Simulation summary

crystal, space group, experimental value, theory, modulus of elasticity in shear [GPa], elastic modulus [GPa]
TiCo₂Be intermetallic, No. 225, -, r2SCAN, 127, 317
aluminum antimonide AlSb, No. 55, "AlSb (F-43m): shear modulus 33 GPa (polycrystal, 298 K), Young's modulus 83 GPa (polycrystal, 298 K)", r²SCAN+rVV10, 27, 69
cadmium tin iodide CdSn₂I₆, No. 12, -, r²SCAN+rVV10, 8, 20
BiCoO₅P, No. 14, -, r²SCAN+U, 45, 115
hafnium iridium hydride HfIr₃H, No. 160, -, r2SCAN, 148, 379
Sc7O2N5, P-1, -, r2SCAN, 158, 378
Ba3La2ZnPb3, P63/mcm, -, r2SCAN, 12, 33
zinc scandium nitride ZnSc₁₂N₁₃, No. 87, -, r2SCAN, 145, 354
thulium nickel germanide Tm₂NiGe₆, No. 64, -, r2SCAN, 73, 176
ilmenite-type VCuO₃, No. 148, -, r²SCAN+U, 37, 104
hafnium molybdenum telluride Hf₂MoTe₂, No. 139, -, r²SCAN+rVV10, 35, 89
lithium copper oxide LiCuO₂, No. 14, -, r²SCAN+U+rVV10, 65, 159
NaCaAg₄ intermetallic, No. 216, -, r2SCAN, 21, 55
zinc chromium rhodium oxide ZnCrRhO₄, No. 91, -, r²SCAN+U, 67, 181
rocksalt LaN, -, -, r²SCAN+rVV10, 74, 187
PbSn2O6, Pbcn, -, r2SCAN, 73, 191
CoPt₃ intermetallic, No. 65, -, r2SCAN, 99, 262
NiZn₂ intermetallic, No. 63, -, r2SCAN, 58, 154
La₂Ba₃Ge₂Te₄, No. 160, -, r²SCAN+rVV10, 20, 52
palladium sulfide Pd₇S₈, No. 81, -, r2SCAN, 21, 57
Co₃Ge₂Si, No. 174, -, r2SCAN, 109, 273
MgSc4Ti11N17, P1, -, r2SCAN, 183, 440
W₆BaBr₁₁Cl₃, No. 146, -, r2SCAN, 5, 13
TiPtSi, F-43m, -, r²SCAN+rVV10, 78, 206